We ran r²SCAN on Pb3V2O8 (P21/c) and found that its shear modulus is 23 GPa and its Young's modulus is 60 GPa. We ran r²SCAN+rVV10 on Ag8 Au1 Ge4 Hg3 S8 Te8 (P1, triclinic) and found that its shear modulus is 12 GPa and its Young's modulus is 34 GPa. When LiSmSe2 (I41/amd) is calculated with r²SCAN+rVV10, the shear modulus is 32 GPa and the Young's modulus is 79 GPa. We ran r²SCAN+rVV10 on rhombohedral Ge4Sb2Te7 and found that its shear modulus is 29 GPa and its Young's modulus is 70 GPa. When MgCd7Te8 (magnesium cadmium telluride) (F-43m, cubic) is calculated with r²SCAN+rVV10, the shear modulus is 13 GPa and the Young's modulus is 37 GPa. We ran r²SCAN on Ni4GeSi3 (P21/m) and found that its shear modulus is 84 GPa and its Young's modulus is 218 GPa. We ran r²SCAN on L12-ordered CoNi3 and found that its shear modulus is 92 GPa and its Young's modulus is 241 GPa. We ran r²SCAN on Sc2MgN (scandium magnesium nitride) (R-3m, rhombohedral) and found that its shear modulus is 56 GPa and its Young's modulus is 136 GPa. We ran r²SCAN on the Pd-Al compound Pd3Al (Pm-3m, cubic) and found that its shear modulus is 54 GPa and its Young's modulus is 146 GPa. When Hf2Ti2N3 (hafnium titanium nitride) (C2/m, monoclinic) is calculated with GGA-PBEsol, the shear modulus is 136 GPa and the Young's modulus is 342 GPa. We ran r²SCAN+U+rVV10 on MnGe2Se4 (C2/m) and found that its shear modulus is 15 GPa and its Young's modulus is 37 GPa. We ran r²SCAN+rVV10 on K2Pt(CN)4 (Pccn) and found that its shear modulus is 7 GPa and its Young's modulus is 18 GPa. When Ta24NbW7 (Fmmm) is calculated with r²SCAN, the shear modulus is 80 GPa and the Young's modulus is 214 GPa. When the Sc-Mg-Pt compound Sc3Mg3Pt2 (P-62m, hexagonal) is calculated with r²SCAN, the shear modulus is 24 GPa and the Young's modulus is 67 GPa. We ran r²SCAN on the Ti-Fe-Pt compound TiFePt2 (I4/mmm, tetragonal) and found that its shear modulus is 107 GPa and its Young's modulus is 277 GPa. When YRh2Si2 (yttrium rhodium silicide) (I4/mmm, tetragonal) is calculated with r²SCAN, the shear modulus is 96 GPa and the Young's modulus is 242 GPa. We ran r²SCAN on the Mn-Zn compound Mn2Zn5 (C2/c, monoclinic) and found that its shear modulus is 43 GPa and its Young's modulus is 112 GPa. When Na2 O6 Te1 Ti1 (R3, rhombohedral) is calculated with r²SCAN, the shear modulus is 44 GPa and the Young's modulus is 112 GPa. When MnIr2 (Cmmm) is calculated with r²SCAN, the shear modulus is 161 GPa and the Young's modulus is 400 GPa. When the Co-Al compound Co2Al3 (I4/mmm, tetragonal) is calculated with r²SCAN, the shear modulus is 101 GPa and the Young's modulus is 250 GPa. We ran r²SCAN on L10 FePd and found that its shear modulus is 73 GPa and its Young's modulus is 193 GPa. When CuAu II is calculated with r²SCAN, the shear modulus is 38 GPa and the Young's modulus is 105 GPa. In experiments on CuAu (fcc, Fm-3m), the Young's modulus is 102.97 GPa (polycrystal). When Pm3Si5 (promethium silicide) (Fdd2, orthorhombic) is calculated with r²SCAN, the shear modulus is 55 GPa and the Young's modulus is 136 GPa. When Li1 Nd1 O8 S2 (P-1, triclinic) is calculated with r²SCAN, the shear modulus is 25 GPa and the Young's modulus is 65 GPa.